r2SCAN+rVV10 with HSE06 band edges predicts that tetragonal CaHCl(001) covered by cubic TiCoSb(100) has a valence-band edge of the film above that of the substrate of 2.85 eV and a conduction-band edge of the film above that of the substrate of -0.677 eV. r2SCAN+rVV10 with HSE06 band edges predicts that orthorhombic YCuS2(100) covered by cubic Ge(100), fit 2 has a valence-band edge of the film above that of the substrate of 1.82 eV and a conduction-band edge of the film above that of the substrate of -0.162 eV. r2SCAN+rVV10 with HSE06 band edges predicts that I4/mmm Ca4Bi2O(001) on P42/mnm MgF2(100) has a valence-band edge of the film above that of the substrate of 7.84 eV and a conduction-band edge of the film above that of the substrate of -0.868 eV. Experimentally, Au on CdS has a Schottky barrier for electrons of 0.78 eV (300 K, vacuum cleaved, photoresponse). r2SCAN with HSE06 band edges gives Au on top of CdS(0001) (remark: this method failed a lab check: a barrier's change between two contacts on one III–V crystal; this method failed a lab check: a barrier's change between two nitrides or other such compounds on Si or Ge) a barrier height Φ_Bn of 0.853 eV and a barrier height Φ_Bp of 1.31 eV.